DFT results

WC run on Ta2Ti3Mn (space group R-3m) finished: density of states N(E) averaged over approximately E_F ± 0.2 eV = 0.857 states/eV per atom